Simulation summary

We ran DD-r2SCAN on Sb substituting for N (SbN) in beta-Si3N4 (N site type: 3 × Si at mean 1.74 Å, spin polarization 1 μB at q = -1 and 0 μB at q = -2, metastable minimum used for q = -2) (remark: it has rearranged away from the named sites; one charge is never the lowest (negative U); such barriers missed their lab check, and real ones can be far lower) and found that its Eb,n (classical, CC diagram, q = -1 before capture) is 0.01 eV, its Marcus activation energy for electron capture by the defect in charge state -1 is 0.00 eV and its Marcus barrier for hole capture in charge state -2 is 2.12 eV.